First-principles data

formula  symmetry  system  functional  result
cadmium diarsenide  #98  at 3 GPa  PET-OMAD-S (machine-learned potential)  G_Hill 18.40 GPa; Young's modulus (Voigt–Reuss–Hill average) 49.87 GPa; elastic tensor component C11 59.76 GPa; elastic tensor component C12 50.97 GPa; elastic tensor component C13 51.83 GPa; elastic tensor component C33 106.1 GPa
Ga2In2As2PSb  P2  -  SevenNet-l3i5 (machine-learned potential)  G_Hill 25.88 GPa; Young's modulus (Voigt–Reuss–Hill average) 66.37 GPa; VRH Poisson's ratio 0.282; calculated Vickers hardness (empirical relation) 3.908 GPa; polycrystalline longitudinal sound velocity 4.082 km s⁻¹; transverse wave speed cT in a polycrystalline solid 2.249 km s⁻¹
Ta3CN2  #189  -  HSE06  average DOS within approximately ±0.2 eV of the Fermi level 0.409 states/eV per atom
Zr3Ti3Sn2Si  P-62m  -  r2SCAN+SOC  average DOS within approximately ±0.2 eV of the Fermi level 0.516 states/eV per atom
WRu3N4  #156  lattice fixed to that of WMo3N4  optB88-vdW  average DOS within approximately ±0.2 eV of the Fermi level 0.635 states/eV per atom
NaAgS  #216  -  r2SCAN  enthalpy of formation -0.69 eV atom⁻¹
HgCd3STe3  #160  -  PBEsol  K0 44 GPa
CsRb2K3TeS2Se3  #1  -  r2SCAN  mh* (harmonic average over directions) 2.511 mₑ; highest Gamma-point phonon wavenumber of the calculated cell 363.3 cm-1; mixing energy relative to Rb3K3TeS2Se3 and Cs3K3TeS2Se3 in the R3 structure 1.757 meV atom⁻¹
WNbAl10  #149  -  HSE06  average DOS within approximately ±0.4 eV of the Fermi level 0.254 states/eV per atom
Ge3P4  #227  -  r2SCAN+SOC  average DOS within approximately ±0.4 eV of the Fermi level 0.459 states/eV per atom
SnGeSi  #44  -  LDA  average volume per atom 24.4 Å³ per atom
GaAl4P5  Imm2  -  r2SCAN  mh* (harmonic average over directions) 0.337 mₑ